{"formula": "Ti2TaNi2PdGe3", "sg": "Amm2", "case": "+1.5% biaxial strain in the (001) plane", "xc": "rSCAN", "remark": "doubtful: the average over energy may be far from the value at the Fermi level itself, and can even change the other way", "density of states N(E) averaged over approximately E_F ± 0.2 eV [states/eV per atom]": 0.478}